{"compound": "rhodium sesquioxide", "space_group": "Ia-3", "method": "r2SCAN", "ρ_calc [g/cm^3]": 7.72, "decomposition energy ΔE_d (compound minus competing phases) [meV/atom]": 138, "E_coh per atom [eV per atom]": 4.62, "observed": "Rh2O3 (hexagonal, R-3c): density 8.2 g/cm³ (298 K)"}
{"compound": "(203) Ta3SeS8 surface", "space_group": "P2_1/m", "method": "r2SCAN+D3", "WF [eV]": 5.55}
{"compound": "Tl2GaGe2Si2BO12", "space_group": "I-4", "method": "r2SCAN", "incompressibility [GPa]": 56}
{"compound": "Hg2CdZnSe4", "space_group": "P-42m", "method": "r2SCAN", "shear modulus [GPa]": 17, "modulus of elasticity [GPa]": 46}
{"compound": "NiLiH3", "space_group": "Pm-3m", "method": "r2SCAN", "volume per atom [A^3/atom]": 6.6}
{"compound": "(01-18) SnTl2Se2 surface", "space_group": "R-3m", "method": "r2SCAN+rVV10", "surface energy [J m⁻²]": 0.29}
{"compound": "MoSi2-type CuHf2", "space_group": "I4/mmm", "system": "spin-orbit: if heavy", "method": "the Boltzmann equation for a metal (r2SCAN, scaled by Ziman's formula, with PBEsol's spin-orbit correction)", "phonon-limited resistivity at 77 K from the Ziman formula (r2SCAN, including any spin-orbit correction) [μΩ-cm]": 6.91}
{"compound": "Cd2Ge2AsP3", "space_group": "P222_1", "method": "r2SCAN", "net magnetic moment μ [μB per atom]": 0.00}
{"compound": "ScYTe2Se2", "space_group": "P2_1/c", "method": "r2SCAN", "net magnetic moment μ [μB per atom]": 0.00}
{"compound": "O2NbF6", "space_group": "Immm", "method": "r2SCAN+rVV10", "ρ_calc [g/cm^3]": 2.91, "decomposition energy ΔE_d (compound minus competing phases) [meV/atom]": 51, "E_coh per atom [eV per atom]": 4.20}
{"compound": "wurtzite zinc(II) selenide", "space_group": "P6_3mc", "method": "r2SCAN+rVV10", "incompressibility [GPa]": 67, "observed": "ZnSe (F-43m): bulk modulus 64 GPa"}
{"compound": "graftonite Fe3(PO4)2", "space_group": "P21/c", "method": "r2SCAN+U", "incompressibility [GPa]": 89}
{"compound": "NaCaSnBrCl4", "space_group": "P21/c", "method": "the Bethe-Salpeter equation (on r2SCAN's bands)", "BSE-calculated electron–hole binding energy of the lowest-lying spin-singlet exciton [eV]": 0.893, "singlet–triplet energy gap ΔE_ST [meV]": 919.8, "oscillator strength of the first bright exciton along its strongest polarization direction [per nm³]": 3.7, "total oscillator strength of the lowest bright exciton [per nm³]": 1.24, "E(first non-dark singlet) − E(S_1) [meV]": 0.000, "energy separation from S_1 to the first bright excitonic state [meV]": 7}
{"compound": "Be12SiB6", "space_group": "Cm", "system": "wavelength: 633, thickness: 10", "method": "PBEsol", "ΔR between polarizations at 633 nm [points]": 15, "CIELAB a* − b*": 50}
{"compound": "magnesium bismuthide", "space_group": "Ia-3", "method": "r2SCAN", "volume per atom [A^3/atom]": 31.4}
{"compound": "(50-1) hafnium dioxide surface", "space_group": "C2/m", "method": "r2SCAN", "surface energy [J m⁻²]": 1.25}
{"compound": "Be2GeSiN4", "space_group": "I-4", "method": "HSE06", "calculated smallest direct band-gap energy E_g,dir [eV]": 4.83}
{"compound": "CdCsBr2Cl", "space_group": "P4/mmm", "method": "r2SCAN", "incompressibility [GPa]": 31}
{"compound": "KZnGa3P4", "space_group": "P3m1", "method": "r2SCAN", "shear modulus [GPa]": 41, "modulus of elasticity [GPa]": 102}
{"compound": "rucklidgeite (PbBi2Te4)", "space_group": "R-3m", "system": "(0001) surface", "method": "r2SCAN+rVV10", "surface energy [J m⁻²]": 0.15}
{"compound": "HgCd3As2Br2", "space_group": "Pmma", "method": "r2SCAN+rVV10", "formation energy per atom [eV per atom]": -0.45}
{"compound": "In2K2TeS3", "space_group": "C2/c", "method": "Meep, on r2SCAN+rVV10 with the gap of HSE06", "wire-grid polarisation extinction ratio for 193 nm light [dB]": 34.5, "wire-grid polarizer transmittance at 193 nm [%]": 26}
{"compound": "Nb2SiS", "space_group": "P-6m2", "method": "PBEsol", "net magnetic moment μ [μB per atom]": 0.00}
{"compound": "(10-11) ordered Hf0.5Zr0.5N surface", "space_group": "P6_3/mmc", "method": "r2SCAN", "WF [eV]": 3.14}
{"compound": "(110) Pt3Mg3Ge4 surface", "space_group": "Im-3m", "method": "r2SCAN", "WF [eV]": 3.86}
{"compound": "TiGeO4", "space_group": "Cmmm", "method": "HSE06", "calculated band gap [eV]": 2.91}
{"compound": "Pt2ZnO5", "space_group": "Pmn2_1", "method": "HSE06", "calculated band gap [eV]": 2.05}
{"compound": "Pd3NiFe8", "space_group": "P4/mmm", "system": "start: PBEsol", "method": "G0W0@PBEsol", "electron lifetime at 2 eV (G0W0 on PBEsol) [fs]": 2.1, "electron inelastic mean free path at 2 eV (G0W0 on top of PBEsol) [nm]": 0.8, "G0W0/PBEsol hot-hole lifetime at 2 eV [fs]": 2.4, "hole λ_inel (2 eV, G₀W₀ on PBEsol) [nm]": 0.5, "electron inelastic mean free path at 5 eV (G0W0 on top of PBEsol) [nm]": 1.1, "PBEsol-based G₀W₀ electron inelastic mean free path ratio (majority over minority spin) at 2 eV": 30.8}
{"compound": "Al3BC", "space_group": "P6_3/mmc", "method": "HSE06", "ρ_calc [g/cm^3]": 2.76}
{"compound": "AlInLi2Si2", "space_group": "I-42d", "method": "r2SCAN+rVV10", "formation energy per atom [eV per atom]": -0.23}
{"compound": "WTaN2", "space_group": "P6_3/mmc", "method": "r2SCAN", "shear modulus [GPa]": 266, "modulus of elasticity [GPa]": 647}
{"compound": "Ta2HfSc6C6N3", "space_group": "P-31m", "method": "r2SCAN", "volume per atom [A^3/atom]": 11.8}